DFT results

1. La4GePTe2 in P2/m, neutral tellurium-on-germanium antisite, 32-atom host supercell, chemical potentials taken from the elemental phases: r2SCAN E_form -1.39 eV
2. WMoCr in P4/nmm: MACE-MPA-0 (machine-learned potential) volume 14.6 Å³ per atom
3. (010) Ba2Se3 surface in Cmc21, 8.8-Å-thick slab: HSE12 electron affinity 3.40 eV
4. NbV3Mo2Si2 in Pmm2: PBEsol K_0 226 GPa
5. TiPt3Si6 in P3m1, neutral silicon vacancy defect (site 5 of 6), periodic cell with 30 atoms: HSE06 average DOS within approximately ±0.4 eV of the Fermi level 0.312 states/eV per atom
6. Sr2ScNbO6 in C2/m, substitutional chlorine impurity at the oxygen site (5-fold site), 1/24 substitution: r2SCAN lattice parameter along the a axis 10.04 angstrom, b 5.696 angstrom, lattice constant c 5.739 angstrom, ⟨d⟩ from the doped site to its 2 NNs 2.444 angstrom, per-atom volume change ΔV/V_0 3.087 %
7. AgGa2AsTe2 in I-4m2: HSE06 computed band-gap energy 0.66 eV
8. BaCa3La2Nb2O12 in Pm: revM11 computed band-gap energy 10.58 eV